With MACE-MPA-0 (machine-learned potential), we obtain for InGa2Bi3 [P2/m] (remark: doubtful) a volume per atom of 27.6 Å^3/atom. With r2SCAN+rVV10, we obtain for the (001) surface of Co4GaSe8 [F-43m] (10.0 Å film) a density of states N(E) averaged over approximately E_F ± 0.2 eV of 0.415 states/eV per atom. With r2SCAN meta-GGA, we obtain for the Hf_Cr defect in A15 trichromium silicide (1 in 24) a density of states N(E) averaged over approximately E_F ± 0.4 eV of 0.634 states/eV per atom. Calculations on monoclinic MnPt₂Se₆ [#12] with r2SCAN+rVV10 yield a largest single-site spin moment (m_max) of 3.362 μB. With r2SCAN meta-GGA, we obtain for the Ac_Na (q = 0) defect (site 1 of 2) in rhombohedral KNa₂AcI₆ [#146] (30-atom cell) a total spin magnetic moment of the cell of 2 μB and a largest single-site spin moment (m_max) of 0.427 μB. Calculations on orthorhombic TiNb₃Ga₂ [#65] with vdW-DF2 yield a theoretical bandgap of 0.00 eV. With r2SCAN+SOC, we obtain for the tetragonal BaIrGe (1 0 0) surface [#129] (8.4 Å film) an electron work function of 2.64 eV. Calculations on the orthorhombic ZrMoSi (1 0 0) surface [#62] (3.5 Å film) with BLYP yield an electron work function of 2.46 eV.